OFR2 gives tetragonal PtBaTl2O4 (I-4m2, No. 119) a formation enthalpy of -1.1 eV/atom. PET-MAD-S 1.6 (machine-learned potential) gives RbAcTe2 (P63/mmc) a formation enthalpy of -1.7 eV/atom. SevenNet-l3i5 (machine-learned potential) predicts that Zn3Mg2STe4 (R3m) has a formation enthalpy of -0.7 eV/atom. r2SCAN predicts that W7Ge (Pm-3) has a formation enthalpy of 0.2 eV/atom. PBEsol predicts that rhombohedral In8PAs5Sb2 (R3m, No. 160) has a formation enthalpy of -0.1 eV/atom. r2SCAN predicts that Zr2WIn (P4/mmm) has a formation enthalpy of -0.2 eV/atom. r2SCAN gives cubic Ca4Na4As3P (P-43m, No. 215) a formation enthalpy of -1.0 eV/atom. SCAN+rVV10 predicts that hexagonal TlNaS2 (P-6m2, No. 187) has a formation enthalpy of -0.7 eV/atom.